Simulation summary

Q: What does SevenNet-0 (machine-learned potential) give for Ti2Ag5 (I4/mmm)?
A: The arithmetic mean of the Voigt and Reuss shear moduli is 18.65 GPa, the Hill-averaged Young's modulus is 52.52 GPa, the elastic stiffness constant C11 is 114.8 GPa, the elastic stiffness constant C12 is 76.74 GPa, the elastic stiffness constant C13 is 89.43 GPa and the elastic stiffness constant C33 is 121.6 GPa.

Task: estimate the r2SCAN result for the (10-11) surface of Pt7Ag6 (R-3m) (13.5 Å film).
Answer: vacuum work function 4.7 eV

Task: estimate the r2SCAN result for Ca₃Ag₂Zn₇ (R3̄m, no. 166).
Answer: formation enthalpy -0.3 eV per atom

Q: What does HSE06 give for the (112̄0) face of Ag₃Cu (R3̄m, no. 166) (12.7 Å film)?
A: The electronic density of states near the Fermi level (within about 0.2 eV) is 0.262 states/eV per atom.